cubic Ag2HfMg (No. 225) was studied in DFT (r2SCAN), where its volume equals 18.5 Å³/atom.